formula	symmetry	case	method	remark	result
intermetallic Pt$_2$Sn	I4/mmm, no. 139	-	LAK	-	electronic density of states near the Fermi level (within about 0.2 eV) 0.343 states/eV per atom; mean carrier speed at the Fermi energy 10.64 10⁵ m/s
CdPbSnSe3	P3m1	on the lattice of MgPbSnSe3	PBEsol	-	electronic density of states near the Fermi level (within about 0.2 eV) 0.022 states/eV per atom
intermetallic LaPd$_4$Al$_3$	R-3m, no. 166	-	SG4	-	electronic density of states near the Fermi level (within about 0.2 eV) 0.522 states/eV per atom
Cu2Al3	P-3m1	-	vdW-DF-cx	-	electronic density of states near the Fermi level (within about 0.2 eV) 0.270 states/eV per atom
intermetallic Ti$_3$Mo$_2$	R-3m, no. 166	-	r2SCAN-L	-	electronic density of states near the Fermi level (within about 0.2 eV) 1.283 states/eV per atom
ScHfIrRh	F-43m	-	mBEEF	-	electronic density of states near the Fermi level (within about 0.2 eV) 0.602 states/eV per atom; mean carrier speed at the Fermi energy 5.278 10⁵ m/s
intermetallic SrPt$_2$ZnCd	I-4m2, no. 119	at the lattice parameters of SrPt$_2$ZnIn	PBEsol	-	electronic density of states near the Fermi level (within about 0.2 eV) 0.391 states/eV per atom; Drude plasma energy ħω_p averaged over directions 5.002 eV; unscreened plasma energy in the basal plane 4.609 eV; unscreened plasma frequency along c 5.708 eV; orientation-averaged ρλ product 15.23 10⁻¹⁶ Ω m²; in-plane ρλ product 18.18 10⁻¹⁶ Ω m²
intermetallic NbPt	Amm2, no. 38	-	PBEsol+SOC	-	electronic density of states near the Fermi level (within about 0.2 eV) 0.980 states/eV per atom
Sc4Au3In	R-3m	+1% biaxial strain in the (10-10) plane	PBEsol	-	electronic density of states near the Fermi level (within about 0.2 eV) 0.822 states/eV per atom; strain energy per atom 1.966 meV/atom; average of the two in-plane principal stresses (tension taken as positive) 1.512 GPa
intermetallic YZn$_2$	P-62m, no. 189	-	r2SCAN	-	electronic density of states near the Fermi level (within about 0.2 eV) 0.753 states/eV per atom
Al$_2$In$_3$P$_4$Sb	R3m, no. 160	under biaxial strain of +4.5% in the (0001) plane, other dimensions fixed	mBEEF	-	electronic density of states near the Fermi level (within about 0.2 eV) 0.022 states/eV per atom
intermetallic Au$_4$Al$_3$	I4/mmm, no. 139	applied [110]–[001] shear of +5.4%	HISS	-	electronic density of states near the Fermi level (within about 0.2 eV) 0.095 states/eV per atom; strain energy per atom 9.314 meV/atom; shear stress 3.531 GPa
intermetallic CaScAu$_2$Ga$_2$	P-3m1, no. 164	pressure: 8 GPa	LDA	-	electronic density of states near the Fermi level (within about 0.2 eV) 0.367 states/eV per atom
nickel digermanide	Pnnm, no. 58	-	HSE06	-	electronic density of states near the Fermi level (within about 0.2 eV) 0.258 states/eV per atom
SnTiS$_3$Se	Pm, no. 6	pressure: 8 GPa	HSE06+D3(BJ)	-	electronic density of states near the Fermi level (within about 0.2 eV) 0.072 states/eV per atom
intermetallic Pt$_6$AuMn	Fm-3m, no. 225	-	WC	not the ground state; doubtful	electronic density of states near the Fermi level (within about 0.2 eV) 1.021 states/eV per atom
intermetallic MgLa$_2$	C2/c, no. 15	-	optB88-vdW	-	electronic density of states near the Fermi level (within about 0.2 eV) 1.085 states/eV per atom
HfNb$_2$TaC$_4$ (hafnium niobium tantalum carbide)	Pmmm, no. 47	at the lattice parameters of TiNb$_2$TaC$_4$	LDA	-	electronic density of states near the Fermi level (within about 0.2 eV) 0.342 states/eV per atom
Li3Te2	P4mm	-	PBEsol	-	electronic density of states near the Fermi level (within about 0.2 eV) 0.373 states/eV per atom; Drude plasma energy ħω_p averaged over directions 3.929 eV; unscreened plasma energy in the basal plane 4.793 eV; unscreened plasma frequency along c 0.610 eV; orientation-averaged ρλ product 20.40 10⁻¹⁶ Ω m²; in-plane ρλ product 13.74 10⁻¹⁶ Ω m²
intermetallic SrSn$_5$	P6/mmm, no. 191	-	LDA	doubtful	electronic density of states near the Fermi level (within about 0.2 eV) 0.436 states/eV per atom
purple plague (AuAl$_2$)	Fm-3m, no. 225	-1.2% isotropic strain within the (001) plane	MN12-SX	-	electronic density of states near the Fermi level (within about 0.2 eV) 0.270 states/eV per atom; mean carrier speed at the Fermi energy 11.95 10⁵ m/s
anti-ThCr2Si2-type BiLa$_2$O$_2$	-	applied [001]–[100] shear of +1.12%	r2SCAN	-	electronic density of states near the Fermi level (within about 0.2 eV) 0.154 states/eV per atom; strain energy per atom 0.214 meV/atom; shear stress 0.258 GPa
Sc$_2$N (scandium nitride)	P6$_3$mc, no. 186	-	LDA	-	electronic density of states near the Fermi level (within about 0.2 eV) 0.858 states/eV per atom; Hill-averaged shear modulus G$_H$ 57.07 GPa; Young's modulus (Voigt–Reuss–Hill average) 146.2 GPa; C$_{11}$ 250.5 GPa; C$_{12}$ 75.11 GPa; C$_{13}$ 40.19 GPa
Ag$_2$B (silver boride)	P6$_3$/mmc, no. 194	-	rMS-RPBEl	-	electronic density of states near the Fermi level (within about 0.2 eV) 0.339 states/eV per atom
InZr$_4$N$_2$S	P-6m2, no. 187	-	mBEEF	-	electronic density of states near the Fermi level (within about 0.2 eV) 0.383 states/eV per atom
Ti$_2$Se$_3$ (titanium selenide)	R-3c, no. 167	under biaxial strain of +1% in the (0001) plane, other dimensions fixed	r2SCAN	-	electronic density of states near the Fermi level (within about 0.2 eV) 0.524 states/eV per atom; strain energy per atom 1.415 meV/atom; average of the two in-plane principal stresses (tension taken as positive) 1.374 GPa
Y$_3$FeSb (yttrium iron antimonide)	Pm-3m, no. 221	-	LDA	-	electronic density of states near the Fermi level (within about 0.2 eV) 0.963 states/eV per atom
CrB-type YGe	-	+0.8% isotropic strain within the (001) plane	HSEsol	-	electronic density of states near the Fermi level (within about 0.2 eV) 0.380 states/eV per atom; mean carrier speed at the Fermi energy 5.849 10⁵ m/s; strain energy per atom 1.897 meV/atom; average of the two in-plane principal stresses (tension taken as positive) 1.577 GPa
intermetallic RuNi$_3$Al$_4$	Im-3m, no. 229	-	PBEsol	-	electronic density of states near the Fermi level (within about 0.2 eV) 0.496 states/eV per atom; Hill-averaged shear modulus G$_H$ 76.70 GPa; Young's modulus (Voigt–Reuss–Hill average) 202.2 GPa; C$_{11}$ 229.6 GPa; C$_{12}$ 163.2 GPa; C$_{44}$ 133.0 GPa
intermetallic HfTaCu	P4/mmm, no. 123	-	BEEF-vdW	-	electronic density of states near the Fermi level (within about 0.2 eV) 1.000 states/eV per atom
intermetallic Ag$_5$Sn	P-62m, no. 189	-2% isotropic strain within the (0001) plane	r2SCAN	-	electronic density of states near the Fermi level (within about 0.2 eV) 0.295 states/eV per atom; average of the two in-plane principal stresses (tension taken as positive) -4.143 GPa
ScRuCo$_2$C (scandium ruthenium cobalt carbide)	P4/mmm, no. 123	+1% isotropic strain within the (001) plane	HSE06	-	electronic density of states near the Fermi level (within about 0.2 eV) 0.294 states/eV per atom; degree of spin polarisation around E$_F$ 35.78 %; largest local spin magnetic moment μ$_{spin}$ 1.762 μ_B